DFT results

| Crystal | Space group | System | Method | Calculated lowest direct bandgap [eV] |
|---|---|---|---|---|
| monoclinic ordered In0.5Ga0.5As0.5Sb0.5 | Cm | (010) slab, 6.5 Å film | HSE | 1.066 |